Computed values

the reaction SiF3I* → SiF2I* + F* on Co/Si-terminated CoSi(100) was studied in r²SCAN+rVV10//rev-vdW-DF2 (remark: not checked against measurements; the slab's lower magnetic state isn't used), where its ΔEr (each adsorbed species calculated separately) equals -0.96 eV.
Randomly placed Al atoms on Ta sites in TaN (P-6m2) (11.8 per 100 lattice sites, or 24% of the Ta sites) was studied in GGA-PBEsol, where its ρ equals 12.7 g/cm^3 and its relative volume difference from the pristine crystal with the same number of sites (uncertain by 0.5 percentage points or more) equals -2.1 %.
The reaction Ru(dmbd)(CO)3 → Ru(dmbd)(CO)2* + CO* (Ru(dmbd)(CO)3 = tricarbonyl(2,3-dimethylbutadiene)ruthenium) at a full inhibitor layer of butanethiol (bound by BuSH → C4H9S* + ½ H2; 5.6 per nm²) on bare TiN(100) (1.78 nm² cell) was studied in optB88-vdW//r²SCAN+rVV10 (remark: not checked against measurements; from a constrained structure, not a true saddle; the inhibitors move aside, over an unknown barrier; the reference layer relaxed to a lower form), where its transition-state energy referenced to the reactants at infinite separation equals 5.63 eV and its ΔE‡ shift of the TS level by the inhibitor (inhibited − uninhibited, best site on each) equals 6.48 eV.
Within HSE06-D3(BJ)//r²SCAN+rVV10 with a ωB97M-V cluster correction, the etch step (*Si)SiF3 + F(g) → *Si• + SiF4(g) (F• breaking the last Si-Si back bond; once the site has reacted with 2 F2) on Si(111), with one F on each top Si atom (1.15 nm² cell) (remark: not checked against measurements; an adsorbed atom starts beneath the surface) is found to have an overall reaction energy, separated reactants to separated products of -4.81 eV.
Within PBEsol (partly with r²SCAN force constants) + T-matrix and Boltzmann transport, a B_Si center in β-Si3N4 (charge -1, no free-carrier scattering, averaged over directions) (remark: the same calculation in r2SCAN missed its lab check on dopants that give free carriers; the defect's scattering is probably a little low; this method makes the pure crystal's conductivity far too high) is found to have a phononic thermal conductivity at 300 K with 1 × 10¹⁷ defects per cubic centimeter of 163 W m-1 K-1, a phonon thermal conductivity at 300 K and a defect density of 1 × 10¹⁸ cm⁻³ of 163 W m-1 K-1, a κ_lat(300 K) at a defect concentration of 1×10¹⁹ cm⁻³ of 159 W m-1 K-1, a κL at 300 K with 1 × 10²⁰ defects/cm³ of 137 W m-1 K-1 and a 300 K lattice thermal conductivity at a defect density of 1E21 cm-3 of 78.6 W m-1 K-1.
A Sc_Ga center in cubic GaAs (neutral, 1e20 defects/cm³) was studied in r²SCAN + T-matrix and Boltzmann transport (remark: this method missed its lab check), where its average mass-only phonon-defect scattering rate at 0.5 THz equals 0.0014 ns⁻¹, its average mass-only phonon-defect scattering rate at 1 THz equals 0.026 ns⁻¹, its average mass-only phonon-defect scattering rate at 1.5 THz equals 0.18 ns⁻¹, its average mass-only phonon-defect scattering rate at 2 THz equals 1.3 ns⁻¹, its average mass-only phonon-defect scattering rate at 3 THz equals 7.1 ns⁻¹ and its average mass-only phonon-defect scattering rate at 4 THz equals 1.2 ns⁻¹.
Within rev-vdW-DF2, subsurface interstitial N under the Ir(111) surface (the most weakly bound atom of an adsorbed layer of 5.2 N atoms/nm² (3 per cell), with the others left on the surface, most stable site 2.15 to 4.3 Å deep) (remark: this method missed its lab check on pure metals; reference state: metastable, as a structure with two adatoms bonded lies lower) is found to have an E − E(N on surface) of 2.69 eV.
gas-phase CF3⁺ formation via e⁻ + C7F8 → C6F5 + CF3⁺ + 2e⁻ (parent molecule: octafluorotoluene) was studied in PBE0-D3(BJ)//ωB97X-D3(BJ), where its 0 K thermochemical threshold energy equals 13.50 eV.
Within RPBE//r²SCAN+rVV10, the etch step (*O)SiF3 + HF(g) → *OH + SiF4(g) (HF breaking the last Si-O back bond; once the site has reacted with 2 HF) on α-cristobalite SiO2(101) with 4.9 single Si-OH groups per nm² (1.63 nm² cell) (remark: r2SCAN+rVV10 missed its lab check on barriers) is found to have an Ea from the adsorbed state of 1.48 eV, an energy of the TS referenced to the separated reactants of 1.11 eV and a reverse barrier from the adsorbed products of 1.34 eV.
Within r²SCAN+rVV10, Bi4 cluster adsorbed on monolayer WSe2 (lowest heaped or upright form) is found to have a r_min(Bi-Bi) within the cluster of 2.98 angstrom, a minimum distance to surface Se atoms of 3.85 angstrom, a net atomic charge summed over the cluster, Bader method of 0.13 e, a net spin magnetisation of the cluster by Hirshfeld partitioning of 0.0 μ_B and an adhesion energy relative to the free cluster frozen in its supported geometry (positive = bound) of 0.69 eV.
Within LDA, SrHfO3 (perovskite, 8 f.u.) with 1 Sc-for-Hf and 1 Ta-for-Hf substitutions (lowest arrangement found, stress-free, space group P-1, pseudocubic axes a ≤ b ≤ c) (remark: the same calculation in PBEsol on the r2SCAN+rVV10 structure missed its lab check) is found to have a high-frequency dielectric constant along a of 4.52, an ion-clamped dielectric constant along b of 4.55 and a cc component of the high-frequency dielectric tensor ε∞ of 4.56.
gaseous P2 (name: diphosphorus) was studied in B2GP-PLYP-D3(BJ)//ωB97X-D3(BJ), where its ionisation energy (vertical) equals 10.58 eV.
SiCl2SiCl3 adsorbed on the Si-terminated NbSi2(10-12) surface was studied in RPBE//rev-vdW-DF2 (remark: the same calculation in rev-vdW-DF2 missed its lab check), where its energy of formation from HCl(g), SiH4(g) and H2(g) equals -3.34 eV.
Within PBEsol on HSE06 geometries, an O_i center in monoclinic HfO2 (P21/c) (charge +1, spin 1/2, about C1 symmetry, nucleus: Hf with 7 O at 2.05 to 2.26 Å, 3.22 Å from the atom with the most spin) (remark: the isotropic part lacks core polarization) is found to have a ¹⁷⁷Hf isotropic hyperfine parameter a_iso of -5.48 MHz and an axial part (A∥ − A_iso)/2 of the ¹⁷⁷Hf hyperfine tensor of 0.53 MHz.
A N_i center in B-Ta2O5 (C2/c) was studied in HSE06 (remark: a lower state may be missing; the host's gap is unsure; this method missed its lab check), where its charge-state transition level (0/−) referenced to the VBM equals 3.05 eV, its charge-state transition level (0/−) under the CBM equals 1.71 eV, its charge-state transition level (−/3−) referenced to the VBM equals 3.78 eV and its charge-state transition level (−/3−) under the CBM equals 0.98 eV.
Within HISS, one added water molecule (whole or as two hydroxyls) in amorphous In-Ga oxide (In:Ga = 1:1) (at a site beside a void where it rests at charge 0 as two hydroxyls, with O bonded to In at 2.12 Å, In at 2.17 Å, and O bonded to Ga at 1.99 Å, Ga at 2.09 Å, In at 2.27 Å) (remark: a learned potential made the glass; not checked against measurements, and a related check on crystals missed; one site in one model; includes a lasting rearrangement of the glass) is found to have a reaction energy for dissociation of the molecule into two hydroxyls of 0.03 eV.
Within optB88-vdW//r²SCAN+rVV10, the reaction PH3 → PH2* + H* on bare (100)-oriented Ge surface reconstructed into a p(2×2) pattern of tilted dimers (1.28 nm² cell) (remark: not checked against measurements) is found to have a ΔE_rxn (separated reactants → adsorbed products) of -1.05 eV.
Within ωB97M-V/SMD//B3LYP-D4, the second intermediate in the aqueous cleavage of the Si-N bond of SiF3-NHSiH3 (a cluster model of silicon nitride) by NH2OH (by its O) (3 further explicit waters, etchant at 1 mol/L, associative path; at this point: adduct) is found to have a Wiberg index of the scissile Si–N bond to the leaving group of 0.78, an IAO partial charge of the central Si of 1.95 e, an IAO charge q(N) of the leaving atom of -1.20 e and a new-bond Si–O Wiberg index of 0.60.
The reaction Si-O + H2O → Si-OH + H-O of one molecule with one Si-O bond in borophosphosilicate glass with three B and two P to 14 Si (modelled as Si28B6P4O75) (at one 1.62 Å bond picked for a low transition state, with the attacked Si bonded to 4 O, and the leaving O to 2 Si at an angle of 133° to the bond, with the molecule beside it, before it reacts) was studied in r²SCAN+rVV10 (remark: the glass is a bond-switching model), where its QTAIM charge of the attacked Si center equals 3.28 e, its net atomic charge of the leaving O from Bader analysis equals -1.62 e, its atoms-in-molecules (AIM) net charge of the molecule's oxygen equals -1.41 e and its Bader charge on the transferred H atom equals 0.70 e.
A Ga_i center in beta-Ga2O3 (charge +2, spin 1/2, about Cs symmetry, nucleus: O with 3 Ga at 1.82 to 1.84 Å, 1.82 Å from the atom with the most spin) was studied in HSE06 (remark: this charge is never the stable one), where its p-projected spin magnetization within the atom's PAW sphere equals 0.037 electrons.
The reaction SiMe3(NHSiMe3) → SiMe3* + NHSiMe3* (SiMe3(NHSiMe3) = hexamethyldisilazane) on bare W(110) (1.13 nm² cell) was studied in r²SCAN+rVV10 (remark: not checked against measurements), where its ΔE_rxn (separated reactants → adsorbed products) equals -2.54 eV.
Within HISS + transition-state theory with a kT/h prefactor, an O vacancy near the interface of monoclinic HfO2(001) on amorphous SiO2 (2.2 Å into the amorphous SiO2 from interface 1, total charge 0, reaction: among the atoms of Si-Si + HF, a step that breaks Hf-F, O-Si, Si-F, Si-O and Si-H and forms Si-H and Si-F) (remark: one path at one site in one model; a more direct path may be much lower; not checked against measurements) is found to have a log₁₀ of the forward reaction rate (s⁻¹) including zero-point energy at 125 °C of -18.9, a log₁₀ of the forward reaction rate (s⁻¹) including zero-point energy at 400 °C of -5.7, a log10 of the ZPE-corrected reverse rate constant in s⁻¹ at 125 °C of 7.5 and a log10 of the ZPE-corrected reverse rate constant in s⁻¹ at 400 °C of 10.0.
A C atom (in C5MoO5; bonded to O and Mo; one of 2 alike) of the adsorbed product of the step Mo(CO)6 → Mo(CO)5* + CO* on bare Pt(111) (coverage 0.94 per nm²) was studied in r²SCAN+rVV10 (remark: the program warned about the relaxation's electronic state; the product may have lower forms), where its r(C-O) equals 1.14 angstrom, its r(C-Mo) equals 2.05 angstrom and its perpendicular height above the outermost heavy atom of the adsorbate-free substrate equals 2.7 angstrom.
Within LC-ωPBE-D3(BJ)/SMD//B3LYP-D4 with no outer waters, the aqueous half-reaction [RuF(OH)3(H2O)2] + H⁺ + e⁻ ⇌ [RuF(OH)2(H2O)3] (remark: the same calculation in ωB97M-V/SMD missed its lab check; the method's mean absolute error on like measurements is 0.44 V) is found to have a standard electrode potential vs SHE of 0.63 V.